r2SCAN+rVV10 on rev-vdW-DF2 geometries run on bare m-ZrO2(001) surface, ordered monolayer of the amine C6H7N (R-NH2 → RNH2*, R = phenyl) (remark: not checked against measurements; the surface may rebuild to a lower form; a small difference, which magnifies errors; at one density or more, includes a rearrangement of the surface) finished: reaction energy ΔE_r per molecule inserted into the monolayer (from 2.48 to 3.73 molecules/nm², negative if downhill) = -1.5 eV